Calculated properties

the reaction Ru(EtCp)2* + H* → Ru(EtCp)* + EtCpH* on Al-terminated RuAl(100) (EtCpH: 1-ethylcyclopentadiene) was studied in r²SCAN+rVV10//rev-vdW-DF2 (remark: the same calculation in rev-vdW-DF2 missed its lab check; only an estimate, as no saddle converged), where its ΔE‡ from the separately adsorbed reactants equals 2.40 eV.
Within DFT (r2SCAN), an O atom (neighbours Ga at 1.86 Å (which has 4 O), In at 2.12 Å (5 O), In at 2.13 Å (3 O); 2.79 Å from the defect) at an O vacancy holding one H (charge 0; as H on metal; the missing O was bonded to 2 In, 1 Ga and 1 Zn; nearest metals Ga at 1.8 Å, Zn at 1.8 Å, In at 2.3 Å, In at 3.5 Å and In at 3.6 Å) in InGaZnO$_{4}$ quenched into the amorphous state at 270 K ps⁻¹ (remark: not checked against measurements; a learned potential made the glass; this form is never the stable one in HSE06) is found to have a ¹⁷O isotropic hyperfine coupling constant of -35.4 MHz, a smallest-magnitude principal value of the ¹⁷O hyperfine tensor of -25.3 MHz, an intermediate-magnitude principal component of the oxygen-17 hyperfine interaction of -25.8 MHz and a principal ¹⁷O HFCC (largest in magnitude) of -55.2 MHz.
V_O near the a-HfO$_{2}$/1L-WS$_{2}$ interface (1.1 Å into the amorphous HfO2 from interface 1, total charge +1, reaction: H in the O vacancy → the vacancy + H on a nearby anion) was studied in HSE06+D3(BJ) (remark: one path at one site in one model; not checked against measurements), where its E$_{a}$,fwd equals 2.90 eV, its reverse energy barrier equals 0.65 eV and its reaction energy (negative = exothermic) equals 2.25 eV.
Within LC-ωPBE-D3(BJ)/SMD//B3LYP-D4, hydrolytic B-O cleavage of BF$_{2}$-OSi(OH)$_{3}$ (a cluster representing borosilicate glass) by aqueous acid (H$_{3}$O⁺) (3 additional explicit H₂O, etchant at 1 mol L⁻¹, associative reaction path) (remark: this method missed its lab check; rough, as its top isn't a saddle; a lower path may exist; probably too high, as the hydronium must stay beside the bond) is found to have a ΔG‡ at 25 °C (maximum rise in G from the reactants or any prior minimum) of 48.1 kJ/mol and a log₁₀(k$_{TST}$/s⁻¹) per bond (25 °C, [etchant] = 1 M) of 4.4.
the reaction Ni(acac)2* → Ni(acac)* + acac* on Si-terminated NiSi2(111) (acac: acetylacetonate) was studied in harmonic transition-state theory on r²SCAN+rVV10//rev-vdW-DF2 (remark: the same calculation in rev-vdW-DF2 missed its lab check on barriers; no saddle, and the path may rise further), where its log10 k$_{fwd}$ (s⁻¹) at 200 °C equals 8.4, its log10 k$_{fwd}$ (s⁻¹) at 300 °C equals 8.8, its log10 k$_{fwd}$ (s⁻¹) at 400 °C equals 9.1, its log10(k$_{rev}$/s⁻¹) at 300 °C, per site at unit coverages equals -2.3 and its log10 of the reactive sticking coefficient at 300 °C equals 0.0.
The etch step (*O)SiF3 + CH3F(g) → *OCH3 + SiF4(g) (CH3F breaking the last Si-O back bond; once the site has reacted with 1 HF) on amorphous SiO$_{2}$ with 4.1 × 10¹⁴ F atoms/cm² (reaction site: Si, initial bonds to F: 1.56, 1.57 and 1.57 Å, to O: 1.61 Å, bond broken: 1.61 Å, cell area: 1.45 nm²) was studied in HSE06-D3(BJ)//r²SCAN+rVV10 with a ωB97M-V cluster correction (remark: r2SCAN+rVV10 missed its lab check on barriers; one patch of a glass that a learned potential made; one site of one small amorphous model; the surface is metastable, as it has a lower form), where its energy barrier from the adsorbed reactants to the transition state equals 2.40 eV, its ΔE$_{TS}$ vs. isolated reactants equals 2.23 eV, its reverse activation energy relative to the adsorbed products equals 2.65 eV and its effective barrier (largest energy rise from an earlier to a later state along the pathway, including desorption) equals 2.40 eV.
an adlayer of Cp on Al-terminated Al$_{3}$Ti(110) (1.87 nm² surface supercell) was studied in optB88-vdW//rev-vdW-DF2 (remark: not checked against measurements), where its E$_{f}$ per adsorbate at 3.7 nm⁻² (average, referenced to CH$_{4}$(g) and H$_{2}$(g)) equals 5.33 eV, its E$_{f}$ per adsorbate at 4.3 nm⁻² (average, referenced to CH$_{4}$(g) and H$_{2}$(g)) equals 5.36 eV and its E$_{f}$ per adsorbate at 5.4 nm⁻² (average, referenced to CH$_{4}$(g) and H$_{2}$(g)) equals 5.89 eV.
the gas-phase dissociative ionization e⁻ + Ir(acac)3 → Ir(acac)2 + acac⁺ (rearranged) + 2 e⁻ (acac: acetylacetonato) was studied in B2GP-PLYP-D3(BJ)//ωB97X-D3(BJ) (remark: not checked against measurements), where its thermochemical threshold E$_{th}$(0 K) equals 11.79 eV.
Within r²SCAN on r²SCAN+rVV10 geometries, a surface Ta atom (bonded to H and 5 N, and to Si of the adsorbate; 0.6 Å below the adsorbate-free surface's top heavy atom; one of 2 alike) beside reacted Si2H6 (split into 2 × SiH3 (on Ta)) on bare, distorted (100) surface of cubic TaN (θ = 0.65 nm⁻²) (remark: the thin slab distorts; the surface is metastable, as it has a lower form; other products may be lower) is found to have a ground-state Bader charge of Ta of 1.77 e, a Bader charge on core-ionised Ta, counting the hole's positive charge of 1.28 e and a highest minus lowest initial-state Ta 4f7/2 core-level shift (CLS) among like atoms of 0.07 eV.
the gas-phase reaction Ru(tmm)(CO)2 + Si(OH)3(Si(OH)3) → Ru(Si(OH)3)2(tmm)(CO)2 (second reactant: a molecular model of an oxygen vacancy, which is an Si-Si bond; surface modeled: silica; tmm: trimethylenemethane) was studied in r²SCAN-D4//ωB97X-D3(BJ) (remark: not checked against measurements), where its ΔH of reaction at 298 K equals -172.2 kJ/mol.
Within r²SCAN+rVV10, RuCp2 adsorbed on bare rutile SnO2(110) (coverage 0.78 per nm², intact) is found to have a net charge of the adsorbed species by Bader partitioning of 0.22 e and a ΔE$_{vac}$ on adsorption of -1.37 eV.
the gas-phase dissociation Ir(allyl)⁻ → Ir⁻ + allyl was studied in ωB97M-V//ωB97X-D3(BJ) (remark: not checked against measurements; includes a large, rough spin-orbit shift), where its ΔE$_{diss}$(0 K) equals 2.17 eV.
Within ωB97M-V//r²SCAN+rVV10, SiCl$_{4}$ on clean β-Si$_{3}$N$_{4}$(10$\bar{1}$0) (coverage 0.76 per nm², reacted: split into SiCl2 (on N) and 2 × Cl (on Si), 2 Si-Cl bonds opened) (remark: not checked against measurements; other products may be lower) is found to have a reaction energy for chemisorption from the gas, with reaction at the surface (negative = exothermic) of -6.96 eV.
Within DFT (r2SCAN), ZrO$_{2}$ + 6.25 at.% Ge (cation basis), orthorhombic Pbca, antipolar (epitaxially strained to the (111) plane of the polar phase at -1% biaxial strain, in its own lowest-energy orientation, single Zr$_{30}$Ge$_{2}$O$_{64}$ SQS) (remark: not checked against measurements) is found to have an energy difference from the polar Pca2_1 film, E − E$_{film}$(Pca2_1) of 14.4 meV per formula unit.
Within r²SCAN+rVV10 with HSE06 band edges, Ba on the In site (Ba$_{\mathrm{In}}$) in ZB InP (remark: this method missed its lab check on levels) is found to have a ZPL energy for hole capture by the -1 charge state of 0.72 eV.
Within PBEsol on r²SCAN geometries, the intrinsic stacking fault on (111) in a random zinc-blende Ga0.75In0.25Sb alloy (without segregation) (remark: the same calculation in r2SCAN missed its lab check) is found to have an areal fault energy of 41.0 mJ/m².